At the HSE06 ΔSCF on r²SCAN+rVV10 geometries level, an F atom (bonded to Si; one of 2 alike) of intact adsorbed SiF2 on α-cristobalite SiO2(101) slab terminated by 2.4 Me3SiO and 2.4 OH groups per nm² of surface (coverage 0.61 per nm²) (remark: its lab check passed, but had no case like this; one of several forms of this termination; at best metastable, as a reacted form is lower) shows a F 1s BE (vs. E_vac of the adsorbate-free surface, one-point calibration to experiment) of 690.57 eV. At the r²SCAN ΔSCF on r²SCAN+rVV10 geometries level, an F atom (bonded to Si of the surface) of adsorbed atomic F on Si(100)-(2×1):H with H–Si–Si–H dimers (coverage 0.85 per nm²) (remark: its lab check passed, but had no case like this; a bond of the surface opens) shows a F 1s BE (vs. E_vac of the adsorbate-free surface, one-point calibration to experiment) of 690.23 eV. At the r²SCAN ΔSCF on r²SCAN+rVV10 geometries level, a surface F atom (bonded to 2 Hf; 0.3 Å below the adsorbate-free surface's top heavy atom; one of 2 alike) beside intact adsorbed TaCl5 on F-terminated m-HfO2(-111) (18.3 F nm⁻²) (coverage 0.76 per nm²) (remark: its lab check passed, but had no case like this; the surface is metastable, as it has a lower form; partly dissociated, with a bond stretched by over 18%; a bond of the surface opens) shows a F 1s BE (vs. E_vac of the adsorbate-free surface, one-point calibration to experiment) of 692.14 eV. At the r²SCAN ΔSCF on r²SCAN+rVV10 geometries level, an F atom (bonded to C; F-C 1.37 Å; one of 3 alike) of intact adsorbed hexafluoroacetylacetone (enol) on bare (100) face of MgO (coverage 0.71 per nm²) (remark: its lab check passed, but had no case like this; at best metastable, as a reacted form is lower; a bond of the surface opens) shows a F 1s BE (vs. E_vac of the adsorbate-free surface, one-point calibration to experiment) of 692.21 eV. According to r²SCAN ΔSCF on r²SCAN+rVV10 geometries, a surface F atom (bonded to Al, and to Al of the adsorbate; 0.1 Å below the adsorbate-free surface's top heavy atom) beside intact adsorbed AlMe2Cl on AlN(0001), with three F for every four top Al atoms (coverage 1.00 per nm²) (remark: its lab check passed, but had no case like this; the slab has an unscreened polarization field; the slab's own field lowers the top's lines by roughly 0.55 eV against the substrate's; at best metastable, as a reacted form is lower; a bond of the surface opens) has a F 1s BE (vs. E_vac of the adsorbate-free surface, one-point calibration to experiment) of 693.58 eV. At the PBEsol ΔSCF on r²SCAN+rVV10 geometries level, an F atom (bonded to H, and to Si of the surface) of intact adsorbed HF on adsorbate-free β-Si3N4(10-10) (coverage 0.76 per nm²) (remark: its lab check passed, but had no case like this; at best metastable, as a reacted form is lower; less sure, as electrons probably drifted into a level that the hole pulls down) shows a F 1s BE (vs. E_vac of the adsorbate-free surface, one-point calibration to experiment) of 695.69 eV. According to r²SCAN ΔSCF on r²SCAN+rVV10 geometries, an F atom (bonded to Si, and to Ti of the surface; one of 2 alike) of intact adsorbed SiF4 on hydroxyl-covered anatase TiO2(001) with a terminal OH density of 4.7 × 10¹⁴ cm⁻² (coverage 0.78 per nm²) (remark: its lab check passed, but had no case like this; the real surface's full reconstruction is left out) has a F 1s BE (vs. E_vac of the adsorbate-free surface, one-point calibration to experiment) of 691.68 eV. According to r²SCAN ΔSCF on HSE06 geometries, an added F atom (bonded to 1 Si at 1.57 Å; 1.5 Å into the amorphous SiO2 from the interface) at an O vacancy with added 2 F (charge 0; 0.1 Å into the amorphous SiO2 from the interface) in a stack of monoclinic HfO2(001) on amorphous SiO2 (remark: atoms' shifts narrowly missed their lab check; one small model of the interface; atoms move off their sites) has a core-level F 1s binding energy (from the valence band maximum of monoclinic HfO2, calibrated to one measured line) of 684.05 eV. According to HSE06 ΔSCF on r²SCAN+rVV10 geometries, an F atom (bonded to Si of the surface; F-surface Si 1.61 Å; one of 2 alike) of reacted ClF3 (split into Cl (on Si) and 3 × F (on Si)) on Si0.5Ge0.5(100) slab with one Si-bound OH and one Ge-bound H per dimer, alternating between the two sides of the row (coverage 0.82 per nm²) (remark: one random arrangement of the alloy; other products may be lower) has a F 1s BE (vs. E_vac of the adsorbate-free surface, one-point calibration to experiment) of 689.38 eV.